Simulation summary

Crystal, Case, Method, Remark, Result
"slab model of the antipolar orthorhombic Pbca Hf0.5Zr0.5O2 (201) surface (free-standing, 8 cation layers)", "6 H2O adsorbed on each side of the slab per 75 Å² cell, Hf and Zr on alternating planes, indexed to a 10.0 × 5.2 × 5.1 Å bulk cell", r2SCAN+rVV10, not checked against measurements; some molecules are loosely bound and turn easily; sensitive to the arrangement of H, cation layer 1–2 spacing (numbering from the higher-E_vac side) 1.680 Å; cation layer 2–3 spacing (numbering from the higher-E_vac side) 1.823 Å; cation layer 3–4 spacing (numbering from the higher-E_vac side) 1.776 Å; cation layer 4–5 spacing (numbering from the higher-E_vac side) 1.786 Å; cation layer 5–6 spacing (numbering from the higher-E_vac side) 1.774 Å; cation layer 6–7 spacing (numbering from the higher-E_vac side) 1.819 Å
"isolated slab of 10 cation layers cleaved from bulk α-Ga2O3 (corundum, R-3c) along the (11-20) plane", "indices based on a 5.0 × 5.0 × 13.4 Å unit cell, bare surfaces", r2SCAN+rVV10, not checked against measurements, "d_1,2 (cation layers numbered from the surface, mean of both surfaces) 2.579 Å; d_2,3 (cation layers numbered from the surface, mean of both surfaces) 2.499 Å; d_3,4 (cation layers numbered from the surface, mean of both surfaces) 2.495 Å; d_4,5 (cation layers numbered from the surface, mean of both surfaces) 2.492 Å; d_5,6 (cation layers numbered from the surface, mean of both surfaces) 2.493 Å"